Q: What does WC give for wurtzite ZnS [P63mc] (+4.5% shear strain between [0001] and [11-20])?
A: The elastic strain energy is 3.223 meV/atom and the shearing stress is 1.164 GPa.

Q: What does r2SCAN meta-GGA give for ordered Ga0.25Al0.75N [Amm2] (-1.5% biaxial strain in the (001) plane)?
A: The elastic strain energy is 4.761 meV/atom and the average of the two in-plane principal stresses (tension taken as positive) is -4.701 GPa.